Compound	Symmetry	Theory	Remark	Result
triclinic BaUO2Br5F	P1, no. 1	DFT (r2SCAN)	with a line 99% as strong at 61 cm⁻¹	Raman shift of the most intense peak 53 cm^-1
tetragonal Cs3Sn2Sb2Br	I4cm, no. 108	r2SCAN+rVV10	with a line 85% as strong at 146 cm⁻¹	Raman shift of the most intense peak 112 cm^-1
orthorhombic LiAgO2	Pnma, no. 62	r2SCAN+rVV10	-	Raman shift of the most intense peak 527 cm^-1; Raman efficiency of the most intense line above 50 cm⁻¹ 8541.3 10⁻⁹ per cm and steradian; total Raman efficiency S_tot for shifts above 50 cm⁻¹ without LO lines 10560.2 10⁻⁹ per cm and steradian; integrated intensity of the dominant Raman line normalised to the sum over all lines above 50 cm⁻¹ (LO lines excluded) 81 %; highest Γ-point phonon frequency without LO–TO splitting 616 cm^-1
monoclinic NaLiMgGeO4	Pc, no. 7	DFT (r2SCAN)	-	Raman shift of the most intense peak 764 cm^-1; Raman efficiency of the most intense line above 50 cm⁻¹ 41.8 10⁻⁹ per cm and steradian; total Raman efficiency S_tot for shifts above 50 cm⁻¹ without LO lines 130.5 10⁻⁹ per cm and steradian; integrated intensity of the dominant Raman line normalised to the sum over all lines above 50 cm⁻¹ (LO lines excluded) 32 %; highest Γ-point phonon frequency without LO–TO splitting 785 cm^-1
rhombohedral YInS3	R-3, no. 148	r2SCAN+rVV10	with a line 91% as strong at 228 cm⁻¹	Raman shift of the most intense peak 340 cm^-1